Simulation summary

Within r²SCAN, Ru2FeGa in Fm-3m, No. 225 is found to have a formation enthalpy of -0.2 eV per atom. Rh2Au2Zn3 in R-3m was studied in r²SCAN, where its formation enthalpy equals -0.3 eV per atom. BaAuAlSn2 in I4mm, No. 107 was studied in r²SCAN, where its formation enthalpy equals -0.6 eV per atom. Pd4Cu2B in C2/m was studied in r²SCAN, where its formation enthalpy equals -0.1 eV per atom.